Computed values

compound & space group & system & functional & calculated gap between filled and empty levels [eV] \\
\hline
wurtzite GaAs & No. 186 & Pd substitutional on Ga, 1/18 substitution & DFT (PBEsol) & 0.000 \\
Hg10SSeTe8 & #1 & P_Te (site 7 of 8), sublattice concentration 1/16 & HSE06 hybrid DFT & 0.000 \\